With r2SCAN + harmonic transition-state theory, we obtain for migration of the Ar interstitial in iridium oxide IrO2 in P42/mnm (in the slowest direction, within the (001) plane) (remark: not checked against measurements; the small cell strains the saddle, raising its energy; most of the impurity would be trapped at vacancies, so a measured diffusivity would be lower) a log10 of the diffusivity in m²/s (100 °C) of -42.2, a log10 of the diffusivity in m²/s (400 °C) of -26.2, a log10 of the diffusivity in m²/s (800 °C) of -18.7, an activation energy of diffusion (Arrhenius slope at 400 °C) of 2.67 eV and a log10 of the diffusion prefactor D0 in m²/s (400 °C) of -6.2. With r2SCAN + harmonic transition-state theory, we obtain for migration of the Cl interstitial in tantalum silicide TaSi2 in P6222 (in the fastest direction, within the (001) plane) (remark: not checked against measurements; one saddle of the network is mostly a move of host atoms, with an assumed prefactor; most of the impurity would be trapped at vacancies, so a measured diffusivity would be lower) a log10 of the diffusivity in m²/s (100 °C) of -17.2, a log10 of the diffusivity in m²/s (400 °C) of -12.6, a log10 of the diffusivity in m²/s (800 °C) of -10.5, an activation energy of diffusion (Arrhenius slope at 400 °C) of 0.76 eV and a log10 of the diffusion prefactor D0 in m²/s (400 °C) of -6.9.